[r2SCAN+rVV10] C10H8I2N2Pd (C2/c, #15): absolute value of eQV_zz/h at the iodine nucleus = 1056 MHz, highest nuclear quadrupole resonance frequency of iodine = 316 MHz